Computed values

According to PBEsol ΔSCF on r2SCAN+rVV10 geometries, an F atom (in C4F5; bonded to C; F-C 1.31 Å; one of 2 alike) of reacted hexafluorobutadiene (split into F (on Hf) and C4F5 (on O)) on HfO2(-111) (monoclinic, hydroxylated, 2.3 terminal OH + 2.3 bridging OH + 2.3 H2O per nm²) (adsorbed at a surface density of 0.76 × 10¹⁴ per cm²) (remark: its lab check passed, but had no case like this; other products may be lower) has a core-level F 1s binding energy (from the vacuum level of the adsorbate-free surface, calibrated to one measured line) of 692.97 eV.